DFT results

LiCu3 intermetallic (Pm-3m) / DFT-PBEsol / cell volume per atom 11.4 A^3/atom
BaCa2Bi2 (P-3m1) / DFT-PBEsol (remark: without LO-TO splitting) / highest phonon wavenumber at q = 0 (without LO–TO splitting) 170 cm^-1